Calculated properties

RuAl2 in I4/mmm, (100) surface, 7.9 Å film | TPSS (remark: doubtful: it includes the strain energy of another functional's geometry) | surface energy 2.73 J/m^2
NiCoSi<sub>2</sub> (100) in P2<sub>1</sub>, monoclinic, film thickness 8.8 Å | PET-OMat-S (machine-learned potential) | surface energy 1.77 J/m^2
TiCoNiAl in P4mm, (110) surface, 8.3 Å film | PBE (remark: doubtful: it includes the strain energy of another functional's geometry) | surface energy 1.69 J/m^2
B2 MgAu in Pm-3m, (110) surface, 6.9 Å film | LDA | surface energy 1.28 J/m^2
arsenopyrite-type RuSbTe in P21/c, (001) surface, 6.1 Å film | PBEsol | surface energy 0.95 J/m^2
MgK<sub>2</sub>H<sub>2</sub>F<sub>2</sub> (001) in I4/mmm, tetragonal, film thickness 6.6 Å | PBE (remark: doubtful: it includes the strain energy of another functional's geometry) | surface energy 0.12 J/m^2
zinc-blende GaSb in F-43m, (110) surface, 17.6 Å film | PBE | surface energy 0.46 J/m^2
InScYN<sub>3</sub> (11-20) in P3m1, trigonal, film thickness 10.1 Å | BLYP (remark: doubtful: it includes the strain energy of another functional's geometry) | surface energy 1.64 J/m^2
alpha-tungsten (111), film thickness 4.6 Å | PBE | surface energy 3.50 J/m^2 [lab value: W (Im-3m): mean surface energy 2.9 J/m² (crystal-vapor)]
ordered Hg<sub>0.25</sub>Zn<sub>0.75</sub>S (010) in Cm, monoclinic, film thickness 7.7 Å | PBEsol+D3(BJ) (remark: doubtful: it includes the strain energy of another functional's geometry) | surface energy 0.70 J/m^2
B20 BeAu (001), film thickness 11.6 Å | SevenNet-l3i5 (machine-learned potential) | surface energy 0.82 J/m^2
cinnabar mercury telluride (10-10) in P3<sub>1</sub>21, trigonal, film thickness 14.3 Å | PBE+D3(BJ) (remark: doubtful: it includes the strain energy of another functional's geometry) | surface energy 0.51 J/m^2
Zn<sub>2</sub>Cu<sub>5</sub> (11-20) in R-3m, rhombohedral, film thickness 3.9 Å | r2SCAN (remark: doubtful: it includes the strain energy of another functional's geometry) | surface energy 1.60 J/m^2
GeSiN2O in Cm, (010) surface, 6.0 Å film | SevenNet-l3i5+D3(BJ) (machine-learned potential) | surface energy 2.15 J/m^2
SnScSe<sub>2</sub>I (100) in I-4m2, tetragonal, film thickness 6.8 Å | BLYP (remark: doubtful: it includes the strain energy of another functional's geometry) | surface energy 0.16 J/m^2
B1 lanthanum antimonide (001), film thickness 12.9 Å | PBEsol | surface energy 0.58 J/m^2
MgNa<sub>4</sub>Te<sub>2</sub>Cl<sub>2</sub> (100) in I4/mmm, tetragonal, film thickness 11.8 Å | r2SCAN | surface energy 0.16 J/m^2
Ge3SSeTe in P3m1, (11-20) surface, 7.9 Å film | AM05 (remark: doubtful: it includes the strain energy of another functional's geometry) | surface energy 0.23 J/m^2
NiPtCo (010) in Imm2, orthorhombic, film thickness 7.2 Å | PET-OMat-S (machine-learned potential) | surface energy 2.27 J/m^2
FeB-type lanthanum monosilicide (001), film thickness 11.9 Å | SevenNet-l3i5 (machine-learned potential) | surface energy 0.79 J/m^2
Pd<sub>2</sub>ZnMn (110) in Pmmm, orthorhombic, film thickness 6.7 Å | RPBE (remark: doubtful: it includes the strain energy of another functional's geometry) | surface energy 1.21 J/m^2
ordered CdS<sub>0.5</sub>Se<sub>0.5</sub> (11-20) in R3m, rhombohedral, film thickness 6.4 Å | PBE | surface energy 0.32 J/m^2
alpha-titanium monoxide (010), film thickness 8.2 Å | LDA | surface energy 1.55 J/m^2
Ti2HfCN2 in I4/mmm, (110) surface, 6.6 Å film | r2SCAN (remark: doubtful: it includes the strain energy of another functional's geometry) | surface energy 1.42 J/m^2